Computed values

Formula & Symmetry & Method & Formation energy [eV/atom] \\
\hline
tetragonal TiSn3Si4S16 & I-4m2 & PET-MAD-S 1.6+D3(BJ) (machine-learned potential) & -0.70 \\